{"compound": "GeBiSbTe4", "space_group": "C2/m, #12", "system": "isolated sheet, 2 layers", "method": "r2SCAN+rVV10", "electron affinity [eV]": 4.2}